Simulation summary

Compound  Symmetry  Case  Functional  Result
TaMoC2  Imm2  W incorporated on the Ta sublattice (W_Ta), doped with 25% tungsten  r2SCAN  lattice constant a 2.953 Å; lattice constant b 5.702 Å; lattice constant c 5.138 Å; mean distance from the doped site to its 6 nearest neighbours 2.204 Å; change in volume per atom -1.293 %
W5Mo  Cmmm  (010) surface, 4.5 Å film  PBE  surface energy 3.04 J/m²
H3OCl  -  sheet  HSE06  electron affinity 1.71 eV
C11b Hf2Cu  -  -  r2SCAN  density of states within about 0.4 eV of the Fermi level 0.545 states/eV per atom